Simulation summary

| Formula | Space group | Method | Mean layer spacing [Å] |
|---|---|---|---|
| S<sub>7</sub>Se<sub>3</sub>Sn<sub>5</sub> | No. 8 | PBE+D3(BJ) | 5.887 |
| Bi<sub>2</sub>Sb<sub>4</sub>Se<sub>2</sub>Te<sub>7</sub> | No. 12 | PBE+D3(BJ) | 9.890 |
| Hf4Se3S5 | Cm | PBE+D3(BJ) | 5.924 |
| PtS<sub>2</sub>Se<sub>2</sub>Sn | No. 6 | PBE+D3(BJ) | 5.351 |
| GeSe<sub>2</sub>Sn | No. 11 | rev-vdW-DF2 | 5.713 |
| In<sub>3</sub>SSe<sub>2</sub> | No. 8 | PBE+D3(BJ) | 8.219 |
| S<sub>2</sub>Se<sub>2</sub>SnTi | No. 8 | PBE+D3(BJ) | 5.861 |
| S<sub>5</sub>SeTh<sub>2</sub> | No. 6 | r2SCAN+D3(BJ) | 9.276 |
| TaTi2Se6 | C2/m | r2SCAN+rVV10 | 6.156 |
| MoSeTe<sub>3</sub>W | No. 11 | r2SCAN+rVV10 | 7.035 |
| Br<sub>6</sub>GdY | No. 5 | PBE+D3(BJ) | 6.363 |
| In<sub>6</sub>SSe<sub>2</sub>Te<sub>3</sub> | No. 8 | PBE+D3(BJ) | 13.27 |
| NbSe<sub>4</sub>W | No. 8 | PBE+D3(BJ) | 6.211 |
| Mo<sub>2</sub>Se<sub>3</sub>Te | No. 8 | PBE+D3(BJ) | 6.511 |
| PtSe<sub>4</sub>Sn | No. 12 | PBE+D3(BJ) | 5.475 |
| NiPS<sub>4</sub> | No. 12 | rVV10 | 5.904 |
| V2PAsS6 | Cm | PBE+D3(BJ) | 6.080 |
| TiSnSSe3 | Cm | PBE+D3(BJ) | 5.864 |
| In<sub>4</sub>SSe<sub>3</sub> | No. 6 | r2SCAN+D3(BJ) | 8.376 |
| GaIn<sub>3</sub>Se<sub>4</sub> | No. 8 | PBE+D3(BJ) | 8.232 |
| BiGeSbTe₄ | P2/m | rev-vdW-DF2 | 13.76 |
| HfNbS<sub>6</sub>Zr | No. 8 | PBE+D3(BJ) | 5.715 |
| MoS<sub>3</sub>SeW | No. 6 | PBE+D3(BJ) | 6.147 |
| InGaSe2 | Cm | PBE+D3(BJ) | 8.126 |